According to RPBE//rev-vdW-DF2, the reaction SiH3CH3* → SiH2CH3* + H* on Si-terminated CoSi2(111) precovered with 3.6 CO per nm² (1.12 nm² cell) (remark: not checked against measurements) has a reaction energy for separately adsorbed reactants and products of -0.18 eV.
According to r²SCAN+rVV10//rev-vdW-DF2, the reaction SiI3N(CH3)2* → SiI2N(CH3)2* + I* on Si-terminated ZrSi2(021) (axes c < a < b) (remark: not checked against measurements) has a reaction energy for separately adsorbed reactants and products of -1.87 eV.